{"compound": "wurtzite GaN", "space_group": "P63mc", "system": "vacancy of Ga next to interstitial H, charge +1, spin 3/2, about Cs symmetry, nucleus: Ga with 4 N at 1.93 to 1.94 Å, 1.94 Å from the atom with the most spin, mean of 2 alike, the higher in isotropic coupling's size of 2 such", "method": "r2SCAN on HSE06 geometries", "remark": "a state with opposed spins is lower; the ground state is unsure; the isotropic part lacks core polarization; in a test radical the isotropic part was over 25% off the all-electron value", "gallium-69 contact hyperfine constant [MHz]": -37.4, "axial hyperfine coupling constant b of ⁶⁹Ga (with A∥ = a + 2b) [MHz]": -0.37}